compound; case; method; remark; result
a-InGaZnO4 obtained at a quenching rate of 270 K ps⁻¹; "O atom (neighbours Ga at 1.85 Å (which has 4 O), Ga at 1.87 Å (3 O), Zn at 1.99 Å (4 O); 2.69 Å from the defect) at an O vacancy (charge +1; the missing O was bonded to 1 In, 1 Ga and 2 Zn; nearest metals Ga at 1.8 Å, In at 2.1 Å, Zn at 2.3 Å, Zn at 2.5 Å and In at 3.6 Å)"; DFT-r2SCAN; "a learned potential made the glass; this form is never the stable one in HSE06"; "atomic s spin population ρs in the PAW sphere 0.005 electrons; on-site p spin magnetisation within the PAW radius 0.039 electrons"
gallium zinc oxide (amorphous, 1 Ga per 1 Zn); "H atom (neighbours Ga at 1.61 Å (which has 3 O), Zn at 1.86 Å (3 O); nearest O at 2.63 and 2.66 Å) at an O vacancy holding one H (charge 0; as H on metal; the missing O was bonded to 2 Ga and 2 Zn; nearest metals Ga at 1.8 Å, Ga at 1.8 Å, Zn at 2.3 Å, Zn at 2.3 Å and Zn at 3.5 Å)"; DFT-r2SCAN; "a learned potential made the glass; this form is never the stable one in HSE06"; atomic s spin population ρs in the PAW sphere 0.020 electrons
non-crystalline Ga2O3; "O atom (neighbours Ga at 1.88 Å (which has 5 O), Ga at 1.91 Å (4 O), Ga at 1.94 Å (5 O); 2.38 Å from the defect) at interstitial H (charge 0; as unbonded H; nearest metals Ga at 2.6 Å, Ga at 2.9 Å, Ga at 2.9 Å, Ga at 2.9 Å and Ga at 3.0 Å)"; HSE06 on r2SCAN geometries; "a learned potential made the glass; the structure isn't a minimum in HSE06; this form is never the stable one in HSE06"; "atomic s spin population ρs in the PAW sphere 0.003 electrons; on-site p spin magnetisation within the PAW radius 0.039 electrons"
In-Ga-Zn oxide (amorphous, 5:1:6 metal atomic ratio); "In atom (neighbours O at 2.09, 2.24, 2.26, 2.31 and 2.36 Å; nearest metal In at 3.26 Å; 2.0 Å from the defect) with the most spin in its sphere at an O vacancy (charge +1; the missing O was bonded to 2 In and 2 Zn; nearest metals In at 2.0 Å, Zn at 2.0 Å, In at 2.5 Å, Zn at 2.7 Å and Zn at 3.1 Å)"; DFT-r2SCAN; "a learned potential made the glass; it may ionize in a larger cell; this form is never the stable one in HSE06"; "atomic s spin population ρs in the PAW sphere 0.095 electrons; on-site p spin magnetisation within the PAW radius 0.043 electrons; on-site d spin population (PAW sphere) 0.003 electrons"